Relaxed structures from a DFT study of Be on Si's site at the perfect 60° dislocation in Si (Fd-3m)

They can include metastable forms and reference structures, such as a clean host or a free molecule. Learned potentials proposed many of the starting structures, and made any amorphous part.

The defect in the dipole's cell (BeSi575), relaxed in r2SCAN:
576
Lattice="18.2425 -18.9558 -1.0481 21.6862 18.9558 0.6063 0 0 15.3992" pbc="T T T"
Si 23.826 -0.412 -0.153
Si 17.632 -2.762 -0.059
Si 25.96 0.431 -0.148
Si 19.804 -16.2 -0.006
Si 15.389 -15.432 0.01
Si 22.094 -15.401 0.013
Si 20.044 -6.727 0.049
Si 15.481 -3.597 0.004
Si 22.108 -3.567 -0.027
Si 24.316 -2.749 -0.003
Si 15.606 -13.086 0.111
Si 22.264 -13.034 0.063
Si 17.819 -12.256 0.072
Si 24.541 -12.272 0.109
Si 17.876 -9.895 0.095
Si 24.59 -9.878 0.108
Si 20.09 -9.091 0.076
Si 13.496 -6.833 0.136
Si 26.843 -6.654 0.128
Si 15.639 -5.951 0.081
Si 22.257 -5.932 0.051
Si 11.3 -3.177 0.138
Si 13.528 -9.153 0.162
Si 26.848 -9.079 0.17
Si 29.096 -5.764 0.194
Si 29.097 -3.312 0.152
Si 11.328 -9.884 0.328
Si 31.535 -2.636 0.343
Si 10.896 -0.928 0.328
Si 32.232 -0.327 0.439
Si 9.126 -6.142 0.471
Si 38.785 -0.426 0.5
Si 34.489 0.395 0.503
Si 6.913 -6.788 0.592
Si 9.144 -3.856 0.58
Si 34.82 2.746 0.642
Si 4.99 -2.742 0.75
Si 30.712 3.83 0.848
Si 32.998 6.766 0.86
Si 5.433 -0.407 0.962
Si 7.709 0.313 1.034
Si 1.135 0.412 0.964
Si 30.786 6.115 0.973
Si 8.399 2.621 1.131
Si 28.594 9.86 1.123
Si 29.039 0.894 1.211
Si 10.849 3.289 1.345
Si 10.845 5.742 1.3
Si 26.438 6.813 1.34
Si 13.091 9.056 1.321
Si 26.397 9.131 1.308
Si 24.302 13.071 1.348
Si 28.579 3.142 1.355
Si 17.687 5.909 1.444
Si 24.297 5.933 1.419
Si 13.1 6.63 1.367
Si 19.899 6.706 1.445
Si 19.843 9.069 1.407
Si 15.348 9.856 1.379
Si 22.053 9.876 1.383
Si 22.098 12.236 1.396
Si 15.392 12.252 1.372
Si 17.665 13.017 1.412
Si 24.457 15.422 1.413
Si 15.64 2.724 1.503
Si 17.852 3.544 1.527
Si 24.45 3.581 1.536
Si 17.829 15.387 1.455
Si 20.115 16.185 1.468
Si 22.309 2.743 1.577
Si 13.983 -0.457 1.675
Si 20.543 -0.417 1.743
Si 16.123 0.387 1.67
Si 27.178 -0.307 1.802
Si 22.718 0.4 1.759
Si 16.461 -16.233 1.919
Si 18.714 -15.399 1.916
Si 18.759 -3.571 1.883
Si 14.38 -2.807 1.924
Si 20.943 -2.765 1.876
Si 18.91 -13.041 1.986
Si 14.56 -12.262 2.049
Si 21.153 -12.241 1.987
Si 21.211 -9.874 2
Si 16.788 -9.099 2.027
Si 23.451 -9.086 2.022
Si 16.735 -6.745 2.006
Si 23.417 -6.707 1.988
Si 18.92 -5.931 1.966
Si 25.652 -5.892 2.029
Si 12.367 -3.904 2.042
Si 25.544 -3.508 1.954
Si 27.783 -2.62 2.015
Si 14.603 -9.925 2.082
Si 27.974 -9.925 2.115
Si 30.23 -6.626 2.141
Si 12.434 -6.187 2.115
Si 32.52 -5.884 2.243
Si 10.231 -9.16 2.292
Si 32.638 -3.496 2.274
Si 34.984 -2.76 2.337
Si 31.172 0.695 2.269
Si 10.229 -6.86 2.357
Si 35.494 -0.426 2.424
Si 37.758 0.38 2.442
Si 5.866 -5.962 2.541
Si 8.127 -2.948 2.54
Si 5.94 -3.635 2.64
Si 33.926 3.616 2.635
Si 31.727 2.934 2.699
Si 10.849 -0.893 2.774
Si 34.041 5.944 2.751
Si 2.183 -0.395 2.889
Si 4.471 0.409 2.929
Si 8.57 -0.667 2.954
Si 4.942 2.746 2.986
Si 29.707 6.828 2.955
Si 29.693 9.131 3.022
Si 7.293 3.466 3.056
Si 7.416 5.856 3.091
Si 9.708 6.595 3.2
Si 11.964 9.897 3.227
Si 25.311 9.938 3.227
Si 12.163 2.625 3.328
Si 14.296 5.874 3.314
Si 27.544 6.051 3.25
Si 23.196 6.729 3.339
Si 16.489 9.066 3.315
Si 23.14 9.083 3.304
Si 18.728 9.855 3.333
Si 18.776 12.224 3.335
Si 25.346 12.264 3.257
Si 21.015 13.026 3.331
Si 14.417 3.493 3.397
Si 27.633 3.727 3.392
Si 21.014 5.914 3.381
Si 16.533 6.686 3.357
Si 21.188 15.388 3.383
Si 23.431 16.222 3.366
Si 12.697 0.306 3.504
Si 19.003 2.746 3.485
Si 25.555 2.794 3.473
Si 21.182 3.556 3.481
Si 17.23 -0.424 3.639
Si 19.393 0.398 3.64
Si 23.924 -0.396 3.709
Si 26.087 0.482 3.722
Si 19.789 -16.194 3.836
Si 22.112 -3.558 3.822
Si 17.639 -2.768 3.799
Si 24.327 -2.744 3.849
Si 15.451 -15.432 3.874
Si 22.081 -15.394 3.857
Si 22.259 -13.03 3.911
Si 17.829 -12.252 3.922
Si 17.883 -9.891 3.945
Si 20.096 -9.087 3.925
Si 20.048 -6.722 3.895
Si 15.641 -5.956 3.937
Si 22.262 -5.926 3.9
Si 15.492 -3.6 3.85
Si 11.225 -2.994 3.852
Si 15.619 -13.078 3.953
Si 24.537 -12.269 3.955
Si 24.588 -9.877 3.956
Si 13.54 -9.18 4.042
Si 26.846 -9.081 4.019
Si 13.512 -6.869 4.041
Si 26.838 -6.657 3.976
Si 29.09 -5.77 4.038
Si 29.081 -3.32 3.99
Si 11.334 -9.902 4.182
Si 31.505 -2.648 4.184
Si 32.061 -0.313 4.204
Si 9.137 -6.091 4.31
Si 34.4 0.404 4.317
Si 6.924 -6.75 4.436
Si 9.138 -3.793 4.405
Si 38.799 -0.428 4.354
Si 34.913 2.732 4.52
Si 5.014 -2.742 4.612
Si 30.791 3.784 4.713
Si 33.009 6.745 4.716
Si 1.125 0.419 4.808
Si 30.797 6.082 4.837
Si 5.531 -0.418 4.85
Si 7.877 0.292 4.97
Si 8.43 2.627 4.99
Si 28.6 9.897 4.971
Si 26.427 6.867 5.139
Si 26.395 9.176 5.131
Si 10.862 3.297 5.202
Si 10.85 5.746 5.153
Si 13.103 6.632 5.218
Si 13.092 9.056 5.171
Si 15.349 9.855 5.229
Si 22.056 9.875 5.239
Si 15.395 12.247 5.222
Si 22.1 12.238 5.25
Si 24.309 13.067 5.208
Si 28.721 2.993 5.334
Si 17.688 5.905 5.3
Si 24.304 5.943 5.262
Si 19.901 6.703 5.305
Si 19.844 9.069 5.263
Si 17.667 13.014 5.261
Si 17.833 15.382 5.303
Si 24.472 15.422 5.276
Si 20.115 16.185 5.316
Si 15.636 2.727 5.362
Si 22.317 2.753 5.422
Si 17.858 3.54 5.398
Si 24.46 3.59 5.387
Si 13.853 -0.498 5.5
Si 16.022 0.378 5.508
Si 20.559 -0.415 5.575
Si 22.722 0.408 5.578
Si 18.766 -3.57 5.737
Si 20.949 -2.762 5.727
Si 27.247 -0.322 5.708
Si 16.489 -16.234 5.79
Si 18.732 -15.402 5.781
Si 18.913 -13.042 5.841
Si 21.155 -12.242 5.841
Si 23.416 -6.707 5.84
Si 18.931 -5.929 5.817
Si 12.296 -3.731 5.806
Si 25.544 -3.511 5.806
Si 14.385 -2.807 5.763
Si 14.59 -12.272 5.905
Si 14.627 -9.946 5.942
Si 21.211 -9.873 5.853
Si 16.799 -9.093 5.878
Si 23.451 -9.087 5.873
Si 16.747 -6.739 5.857
Si 12.389 -6.056 5.93
Si 25.652 -5.894 5.881
Si 27.792 -2.642 5.87
Si 27.974 -9.921 5.964
Si 30.23 -6.621 5.989
Si 10.241 -9.135 6.129
Si 32.52 -5.88 6.088
Si 32.641 -3.49 6.114
Si 10.223 -6.833 6.196
Si 34.985 -2.761 6.181
Si 35.46 -0.423 6.236
Si 31.366 0.648 6.214
Si 37.745 0.383 6.276
Si 5.881 -5.945 6.395
Si 8.188 -2.943 6.413
Si 29.089 0.894 6.416
Si 5.983 -3.616 6.503
Si 34.007 3.627 6.495
Si 31.829 2.934 6.558
Si 34.071 5.954 6.606
Si 2.161 -0.39 6.721
Si 4.432 0.419 6.74
Si 4.934 2.751 6.825
Si 29.714 6.859 6.792
Si 8.771 -0.719 6.911
Si 7.289 3.48 6.895
Si 7.413 5.865 6.936
Si 29.704 9.159 6.861
Si 9.706 6.601 7.048
Si 27.594 3.908 7.148
Si 27.512 6.187 7.062
Si 11.964 9.9 7.075
Si 25.331 9.919 7.09
Si 25.364 12.256 7.114
Si 12.159 2.595 7.185
Si 14.404 3.483 7.249
Si 14.29 5.867 7.167
Si 21.037 5.913 7.237
Si 16.526 6.684 7.207
Si 23.221 6.727 7.198
Si 16.485 9.063 7.165
Si 23.153 9.082 7.159
Si 18.723 9.856 7.183
Si 18.772 12.225 7.186
Si 21.01 13.027 7.181
Si 21.18 15.389 7.232
Si 23.416 16.228 7.208
Si 25.593 2.798 7.312
Si 12.76 0.282 7.428
Si 19.049 2.752 7.352
Si 21.25 3.557 7.362
Si 17.235 -0.413 7.457
Si 23.836 -0.401 7.543
Si 19.415 0.401 7.474
Si 25.975 0.442 7.546
Si 17.636 -2.757 7.643
Si 19.802 -16.199 7.7
Si 15.465 -15.434 7.746
Si 22.092 -15.402 7.715
Si 20.049 -6.722 7.75
Si 15.485 -3.591 7.706
Si 22.113 -3.559 7.674
Si 24.322 -2.74 7.697
Si 15.624 -13.082 7.818
Si 22.264 -13.034 7.765
Si 17.832 -12.25 7.777
Si 24.541 -12.272 7.809
Si 17.884 -9.89 7.799
Si 24.59 -9.877 7.808
Si 20.096 -9.085 7.778
Si 13.503 -6.825 7.836
Si 26.843 -6.652 7.827
Si 15.645 -5.945 7.781
Si 22.262 -5.925 7.752
Si 29.099 -3.312 7.845
Si 11.302 -3.171 7.838
Si 13.541 -9.143 7.86
Si 26.849 -9.079 7.87
Si 29.098 -5.765 7.891
Si 11.342 -9.869 8.024
Si 31.54 -2.648 8.04
Si 10.895 -0.923 8.028
Si 32.228 -0.341 8.126
Si 9.13 -6.131 8.171
Si 38.786 -0.424 8.204
Si 34.498 0.39 8.202
Si 6.913 -6.763 8.29
Si 9.146 -3.847 8.279
Si 4.989 -2.741 8.448
Si 34.932 2.728 8.396
Si 30.82 3.848 8.495
Si 33.025 6.781 8.552
Si 5.431 -0.406 8.661
Si 7.707 0.312 8.733
Si 1.136 0.413 8.666
Si 30.814 6.135 8.674
Si 8.395 2.621 8.829
Si 28.598 9.892 8.819
Si 29.045 0.934 8.862
Si 28.687 3.194 9.048
Si 10.844 3.289 9.043
Si 10.842 5.741 8.998
Si 26.458 6.834 9.042
Si 13.09 9.056 9.02
Si 26.407 9.151 9.012
Si 24.303 13.073 9.047
Si 17.689 5.91 9.145
Si 24.329 5.934 9.128
Si 13.098 6.63 9.066
Si 19.901 6.708 9.147
Si 19.843 9.071 9.108
Si 15.347 9.856 9.078
Si 22.053 9.878 9.084
Si 22.098 12.239 9.095
Si 15.392 12.25 9.071
Si 17.665 13.018 9.112
Si 24.456 15.424 9.112
Si 15.64 2.726 9.206
Si 17.852 3.546 9.234
Si 17.829 15.388 9.157
Si 20.114 16.188 9.17
Si 22.43 2.762 9.317
Si 24.621 3.594 9.297
Si 13.984 -0.452 9.376
Si 20.564 -0.403 9.446
Si 16.124 0.39 9.372
Si 27.204 -0.292 9.489
Si 22.748 0.41 9.468
Si 18.732 -15.399 9.638
Si 18.767 -3.562 9.584
Si 14.384 -2.801 9.625
Si 20.954 -2.753 9.578
Si 16.489 -16.237 9.66
Si 18.916 -13.039 9.693
Si 21.158 -12.238 9.691
Si 21.215 -9.87 9.702
Si 16.79 -9.095 9.729
Si 23.455 -9.081 9.723
Si 16.739 -6.741 9.707
Si 23.422 -6.699 9.689
Si 18.925 -5.924 9.667
Si 25.658 -5.884 9.729
Si 12.371 -3.895 9.742
Si 25.554 -3.496 9.652
Si 27.797 -2.61 9.709
Si 14.566 -12.259 9.751
Si 14.604 -9.922 9.784
Si 27.974 -9.925 9.814
Si 30.23 -6.626 9.841
Si 12.443 -6.175 9.813
Si 32.52 -5.888 9.943
Si 31.168 0.686 9.944
Si 10.248 -9.133 9.986
Si 32.638 -3.502 9.976
Si 34.983 -2.764 10.042
Si 10.238 -6.838 10.057
Si 35.486 -0.43 10.132
Si 37.756 0.379 10.148
Si 5.865 -5.955 10.244
Si 8.126 -2.946 10.241
Si 5.939 -3.629 10.341
Si 33.949 3.622 10.338
Si 31.752 2.915 10.358
Si 34.044 5.949 10.45
Si 10.848 -0.891 10.473
Si 2.183 -0.395 10.591
Si 4.473 0.407 10.63
Si 29.735 6.904 10.637
Si 8.569 -0.664 10.654
Si 4.942 2.744 10.688
Si 29.709 9.191 10.715
Si 7.293 3.465 10.757
Si 7.416 5.855 10.791
Si 9.707 6.595 10.9
Si 11.963 9.897 10.926
Si 25.312 9.941 10.93
Si 12.157 2.625 11.025
Si 14.293 5.875 11.013
Si 27.586 6.111 10.957
Si 23.206 6.727 11.04
Si 16.487 9.068 11.014
Si 23.143 9.082 11.002
Si 18.725 9.857 11.031
Si 18.775 12.226 11.035
Si 25.346 12.267 10.958
Si 21.015 13.029 11.03
Si 14.408 3.493 11.093
Si 21.023 5.915 11.079
Si 16.529 6.688 11.055
Si 21.188 15.39 11.084
Si 23.431 16.222 11.066
Si 12.695 0.307 11.203
Si 19.022 2.746 11.177
Si 21.211 3.557 11.174
Si 28.008 3.839 11.191
Si 17.232 -0.424 11.338
Si 19.398 0.398 11.338
Si 25.844 2.833 11.275
Si 23.969 -0.364 11.411
Si 26.16 0.487 11.448
Si 15.49 -3.605 11.55
Si 22.128 -3.541 11.522
Si 17.639 -2.769 11.498
Si 19.803 -16.196 11.55
Si 15.42 -15.433 11.592
Si 22.09 -15.395 11.564
Si 22.263 -13.03 11.614
Si 17.825 -12.252 11.625
Si 17.882 -9.89 11.646
Si 20.097 -9.082 11.625
Si 20.054 -6.714 11.595
Si 15.634 -5.963 11.637
Si 22.27 -5.914 11.6
Si 11.224 -2.992 11.552
Si 24.348 -2.723 11.55
Si 15.611 -13.079 11.658
Si 24.539 -12.269 11.656
Si 24.589 -9.877 11.656
Si 13.52 -9.197 11.74
Si 26.847 -9.08 11.719
Si 13.503 -6.881 11.741
Si 26.839 -6.656 11.676
Si 29.09 -5.769 11.738
Si 29.082 -3.321 11.691
Si 11.307 -9.923 11.877
Si 31.501 -2.652 11.88
Si 32.038 -0.315 11.9
Si 9.138 -6.088 12.011
Si 34.376 0.407 12.017
Si 6.923 -6.744 12.139
Si 9.138 -3.79 12.106
Si 38.797 -0.432 12.057
Si 34.864 2.739 12.249
Si 30.524 3.742 12.192
Si 5.014 -2.744 12.315
Si 32.971 6.715 12.406
Si 1.125 0.418 12.51
Si 30.743 6.041 12.512
Si 5.532 -0.419 12.552
Si 7.878 0.291 12.672
Si 8.431 2.627 12.69
Si 28.6 9.905 12.675
Si 26.398 9.177 12.832
Si 10.861 3.297 12.902
Si 10.849 5.746 12.853
Si 13.102 6.633 12.917
Si 26.437 6.868 12.856
Si 13.091 9.057 12.871
Si 15.348 9.855 12.93
Si 22.053 9.877 12.934
Si 15.394 12.248 12.924
Si 22.1 12.238 12.947
Si 24.308 13.067 12.908
Si 17.685 5.905 12.994
Si 24.315 5.944 12.959
Si 19.898 6.704 12.997
Si 19.842 9.069 12.958
Si 17.667 13.012 12.962
Si 17.832 15.379 13.006
Si 24.472 15.421 12.976
Si 20.114 16.182 13.018
Si 15.628 2.724 13.051
Si 22.359 2.754 13.097
Si 17.847 3.538 13.078
Si 24.52 3.59 13.079
Si 13.85 -0.502 13.198
Si 16.019 0.375 13.204
Si 20.568 -0.411 13.271
Si 22.735 0.408 13.274
Be 28.704 2.835 13.253
Si 18.768 -3.571 13.435
Si 20.952 -2.76 13.426
Si 27.27 -0.331 13.441
Si 16.474 -16.234 13.492
Si 18.724 -15.402 13.482
Si 18.91 -13.043 13.54
Si 21.154 -12.242 13.54
Si 23.416 -6.708 13.539
Si 18.929 -5.931 13.516
Si 12.293 -3.738 13.505
Si 25.548 -3.512 13.508
Si 14.381 -2.812 13.461
Si 14.563 -12.28 13.601
Si 14.612 -9.953 13.641
Si 21.21 -9.874 13.552
Si 16.788 -9.098 13.577
Si 23.451 -9.088 13.572
Si 16.744 -6.743 13.557
Si 12.382 -6.065 13.63
Si 25.651 -5.896 13.581
Si 27.796 -2.65 13.576
Si 27.975 -9.921 13.664
Si 30.229 -6.619 13.691
Si 10.227 -9.152 13.83
Si 32.518 -5.875 13.789
Si 32.636 -3.483 13.817
Si 10.217 -6.847 13.895
Si 34.982 -2.759 13.881
Si 35.448 -0.42 13.934
Si 31.325 0.603 13.92
Si 37.735 0.381 13.974
Si 5.882 -5.95 14.102
Si 8.187 -2.945 14.115
Si 33.795 3.644 14.145
Si 5.983 -3.621 14.207
Si 29.085 0.886 14.203
Si 31.535 2.929 14.188
Si 34.033 5.951 14.304
Si 2.163 -0.392 14.421
Si 4.434 0.419 14.44
Si 4.943 2.749 14.529
Si 29.677 6.823 14.487
Si 8.771 -0.721 14.613
Si 7.295 3.48 14.597
Si 7.416 5.865 14.636
Si 29.692 9.129 14.556
Si 9.708 6.602 14.748
Si 27.572 3.826 14.788
Si 27.487 6.119 14.773
Si 11.965 9.902 14.776
Si 25.329 9.918 14.79
Si 25.363 12.254 14.814
Si 12.16 2.593 14.883
Si 14.405 3.482 14.945
Si 14.29 5.866 14.865
Si 21.027 5.913 14.927
Si 16.526 6.683 14.905
Si 23.21 6.73 14.887
Si 16.485 9.063 14.864
Si 23.148 9.084 14.852
Si 18.723 9.854 14.881
Si 18.772 12.222 14.886
Si 21.01 13.024 14.88
Si 21.181 15.385 14.932
Si 23.417 16.226 14.909
Si 19.025 2.747 15.021
Si 25.552 2.783 15.037
Si 21.217 3.553 15.014
Si 12.759 0.279 15.126
Si 17.231 -0.419 15.152
Si 19.409 0.398 15.166
